Simulation summary

MgGeO₃ ilmenite(0001), thickness t = 18.6 Å; HSE06@PBE; CBM depth below vacuum 1.83 eV
IrTe₂, (100)-oriented film, slab thickness of about 10 Å; DFT-PBEsol; density of states N(E) averaged over approximately E_F ± 0.2 eV 0.520 states/eV per atom
VN [F-43m], (110) surface, 13.8 Å film; DFT-PBE; density of states N(E) averaged over approximately E_F ± 0.2 eV 0.875 states/eV per atom
Eu3Sb5O12 [I-43m], neutral O interstitial, 40-atom cell; DFT-HSE06; theoretical gap between the highest occupied and lowest unoccupied levels 1.848 eV; M_tot per cell 36 Bohr magnetons; maximum local spin moment 5.886 Bohr magnetons
SnSi₂(100) [I4₁/amd], H-terminated 6.1 Å slab; WC; IP 4.49 eV
orthorhombic MgGeN₂(100) [Pna2₁], thickness t = 10.9 Å; WC (remark: doubtful: it includes the strain energy of another functional's geometry); E_surf 1.89 J/m2
spinel MgGa₂O₄ [Fd3̄m], neutral Ga vacancy defect (VGa), 28-atom host supercell; DFT-PBE; M_tot per cell 2.999 Bohr magnetons; maximum local spin moment 0.379 Bohr magnetons
InAlPAs [R3m], (11-20) surface, 16.3 Å film; DFT-PBEsol; IP 5.02 eV